spinel germanium nitride, neutral V_N, periodic cell with 28 atoms
functional: GGA-PBEsol
mean outward shift of the defect site's first shell of neighbours: 0.001 Å
largest shift of a host atom: 0.144 Å